DFT results

GGA-PBE predicts that In2Al2S5O (C2) (-1% uniaxial strain along [100]) has a hole mass (harmonic mean over directions) of 0.522 m_e. GLLB-SC gives HfSiC₂ (P6₃mc) (remark: doubtful) a hole mass (harmonic mean over directions) of 1.495 m_e. GGA-PBEsol gives AlBN₂ (P4̄m2) ((001) biaxial strain, ε = -3.6%) (remark: doubtful) a hole mass (harmonic mean over directions) of 0.856 m_e. GGA-PBE predicts that InAlSb2 (R3m) (remark: doubtful: the gap is so narrow that the bands may be inverted) has a hole mass (harmonic mean over directions) of 0.052 m_e. AM05 predicts that Ruddlesden–Popper Sr₃Ti₂O₇ (I4/mmm) ((001) biaxial strain, ε = -1%) has a hole mass (harmonic mean over directions) of 1.374 m_e. GGA-PBE predicts that CdZn₄SSe₄ (Imm2) has a hole mass (harmonic mean over directions) of 0.277 m_e. GGA-PBEsol predicts that MgCdZn₂S₄ (P3m1) ((0001) biaxial strain, ε = +1.5%) has a hole mass (harmonic mean over directions) of 0.500 m_e, an energy relative to the unstrained cell of 3.331 meV/atom and a mean in-plane stress, positive in tension of 1.657 GPa. r2SCAN meta-GGA gives Sr₃Si₂Sb₄ (C2/c) a hole mass (harmonic mean over directions) of 0.327 m_e. GGA-PBEsol gives TiSi₂O₆ (C222) (at 3 GPa) a hole mass (harmonic mean over directions) of 2.041 m_e. GGA-PBEsol gives MnNiF₄ (Cmmm) (remark: doubtful) a hole mass (harmonic mean over directions) of 2.842 m_e. GGA-PBEsol gives Hf₃N₂O₃ (Cmcm) (under uniaxial strain of -2.25% in the [100] direction) a hole mass (harmonic mean over directions) of 0.821 m_e, an energy relative to the unstrained cell of 5.203 meV/atom and a uniaxial stress, positive in tension of -5.262 GPa. GGA-PBEsol predicts that BaSrPI (R3m) (remark: doubtful) has a hole mass (harmonic mean over directions) of 1.394 m_e. GGA-PBE predicts that ScInN₂ (Pmm2) ((001) biaxial strain, ε = -0.75%) (remark: doubtful) has a hole mass (harmonic mean over directions) of 0.493 m_e. GGA-PBEsol gives alpha-alane (AlH₃) ((0001) biaxial strain, ε = -2.4%) a hole mass (harmonic mean over directions) of 1.254 m_e, an energy relative to the unstrained cell of 2.958 meV/atom and a mean in-plane stress, positive in tension of -2.097 GPa. PBE+D3(BJ) predicts that Cu₃TeS₃Cl (R3m) ((101̄0) biaxial strain, ε = -1.6%) (remark: doubtful) has a hole mass (harmonic mean over directions) of 0.887 m_e. GGA-PBE gives Mg3Al2N4 (C2/c) (+3% biaxial strain in the (100) plane, other dimensions held) (remark: doubtful) a hole mass (harmonic mean over directions) of 0.659 m_e. WC predicts that Ge2CO6 (C2) (+4.5% shear strain between [010] and [100]) has a hole mass (harmonic mean over directions) of 3.663 m_e. GLLB-SC gives CdZn₃S₃Se (P3m1) a hole mass (harmonic mean over directions) of 0.404 m_e. r2SCAN meta-GGA gives anti-CdCl2-type Cs2O (R-3m) (at 4 GPa) a hole mass (harmonic mean over directions) of 1.361 m_e. DFT-LDA gives Na₂TiMoO₆ (R3) (remark: doubtful) a hole mass (harmonic mean over directions) of 2.231 m_e. r2SCAN+D3(BJ)-ATM predicts that InGa₃TeSe₃ (P3m1) has a hole mass (harmonic mean over directions) of 0.267 m_e, a shear modulus (Hill average) of 16.53 GPa, a Young's modulus (Hill average) of 41.12 GPa, an elastic constant C11 of 85.22 GPa and an elastic constant C12 of 23.44 GPa. GGA-PBE gives Sn₂Pt₂S₇Se (Cm) (under uniaxial strain of -1% in the [010] direction) a hole mass (harmonic mean over directions) of 0.719 m_e, an energy relative to the unstrained cell of 0.607 meV/atom and a uniaxial stress, positive in tension of -0.797 GPa. r2SCAN meta-GGA predicts that HfGeTe4 (Cmc21) has a hole mass (harmonic mean over directions) of 0.376 m_e. SCAN gives Ca₂ZrSnO₆ (P4/mmm) (remark: doubtful) a hole mass (harmonic mean over directions) of 1.422 m_e.